transition-state theory on r²SCAN+rVV10 (no better than guessing on published processes) gives the initial uptake of tricarbonyl(1,3-cyclohexadiene)ruthenium after the inhibitor butanal (100 Pa; a full layer wherever it stays) on pristine TiN(100) against an amorphous SiO2 surface carrying 4.1 OH groups per nm² (at 10 Pa precursor) (remark: this method missed its lab check on sticking probabilities; first steps on ideal surfaces, not a film's selectivity; one patch of a glass that a learned potential made; the limits are for a further step that takes 1 s or no time; the slab has a lower form; this approach missed its lab check on selectivity; uptake on SiO2 may be too low; uptake on TiN(100) may be too low) a lower limit of log10 of the uptake rate on TiN(100) over that on SiO2 (150 °C) of -53.1, a lower limit of log10 of the uptake rate on TiN(100) over that on SiO2 (250 °C) of -43.2, a lower limit of log10 of the uptake rate on TiN(100) over that on SiO2 (350 °C) of -36.4, a upper limit of log10 of the uptake rate on TiN(100) over that on SiO2 (150 °C) of -45.3, a upper limit of log10 of the uptake rate on TiN(100) over that on SiO2 (250 °C) of -34.5 and a upper limit of log10 of the uptake rate on TiN(100) over that on SiO2 (350 °C) of -29.4.